crystal, symmetry, method, main component Vzz of the EFG tensor at Co [×10²¹ V/m²], asymmetry parameter of the electric field gradient at Co, modulus of the cobalt nuclear quadrupole coupling e²Qq/h [MHz], highest ν_NQR(Co) [MHz]
Zn2Co3O8, #186, r2SCAN+U, -12.5, 0.03, 127, 27.3